crystal  space group  method  net spin moment [Bohr magnetons per atom]
AuFeLa3  #12  r2SCAN meta-GGA  0.46